Calculated properties

r2SCAN ΔSCF on r2SCAN+rVV10 geometries run on bare (-111) surface of monoclinic HfO2, surface O atom (bonded to 2 Hf, and to Mo of the adsorbate; 0.2 Å above the adsorbate-free surface's top heavy atom) beside the adsorbed product of the step MoO2Cl2 → MoO2Cl* + Cl*, adsorbed at an areal density of 0.76/nm² (remark: its lab check passed, but had no case like this; the product may have lower forms) finished: O 1s binding energy (referenced to the vacuum level of the adsorbate-free surface, calibrated to one measured line) = 536.51 eV, O 1s BE shift from the substrate signal = 1.03 eV, initial-state contribution to the substrate-referenced oxygen 1s binding-energy shift = 1.27 eV, O 1s final-state shift vs. the substrate line = -0.24 eV
r2SCAN ΔSCF on r2SCAN+rVV10 geometries run on α-cristobalite SiO2(101) with 4.9 single silanols per nm², surface O atom (bonded to Si, and to Hf of the adsorbate; 0.4 Å below the adsorbate-free surface's top heavy atom) beside the adsorbed product of the step O-Hf(NEtMe)3* + H → O-Hf(NEtMe)2(NMeCHMe)* + H2 (earlier: Hf(NEtMe)4 binds at O-H and loses NEtMe as HNEtMe), coverage 0.61 per nm² (remark: its lab check passed, but had no case like this; the product may have lower forms) finished: O 1s binding energy (referenced to the vacuum level of the adsorbate-free surface, calibrated to one measured line) = 536.30 eV, O 1s BE shift from the substrate signal = -1.68 eV, initial-state contribution to the substrate-referenced oxygen 1s binding-energy shift = -0.94 eV, O 1s final-state shift vs. the substrate line = -0.74 eV
PBEsol ΔSCF on r2SCAN+rVV10 geometries run on amorphous Al2O3 bearing 7.2 OH groups per square nanometer, surface O atom (bonded to H and 2 Al; donating an H bond to Cl; 2.4 Å below the adsorbate-free surface's top heavy atom) beside intact adsorbed Si(nPr)Cl3, adsorbed at an areal density of 0.90/nm² (remark: its lab check passed, but had no case like this; one small patch, and a learned potential made the glass; the surface is metastable, as it has a lower form; at best metastable, as a reacted form is lower; a bond of the surface opens) finished: O 1s binding energy (referenced to the vacuum level of the adsorbate-free surface, calibrated to one measured line) = 538.11 eV, O 1s BE shift from the substrate signal = 2.07 eV